First-principles data

TaCl2* + NH2* formation from Ta(NH2)Cl2* on the (10-11) plane of ε-TaN with a terminating N layer by rev-vdW-DF2 → Ta-N bond length in the transition state (breaking bond) 3.37 Å, magnitude of the imaginary frequency at the transition state in the rigid-slab approximation 135 cm⁻¹, transition-state net Bader charge of the adsorbate -0.15 e, ΔZPE‡ (forward) -0.06 eV